We ran r2SCAN on HSE06 geometries on interstitial F next to interstitial H in monoclinic ZrO2 [P21/c] (charge -1, spin 1/2, about C1 symmetry, nucleus: Zr with 7 O at 2.05 to 2.28 Å, 5.74 Å from the atom with the most spin) (remark: hardly checked against measurements for such a metal; this charge is never the stable one; the orbital term is left out, and may be large; the isotropic part lacks core polarization; in a test radical the isotropic part was over 25% off the all-electron value) and found that its Zr-91 spin-dipolar hyperfine constant A_dip (A∥ = A_iso + 2A_dip) is 0.35 MHz.

We ran HSE06 on interstitial O in HfZrO4 [Pc] (polar orthorhombic phase, Hf and Zr in alternate (001) planes, charge -1, spin 1/2, about C1 symmetry, nucleus: Zr with 8 O at 2.07 to 2.51 Å, 2.11 Å from the atom with the most spin) (remark: this charge is never the stable one; the isotropic part lacks core polarization) and found that its Zr-91 spin-dipolar hyperfine constant A_dip (A∥ = A_iso + 2A_dip) is -0.82 MHz.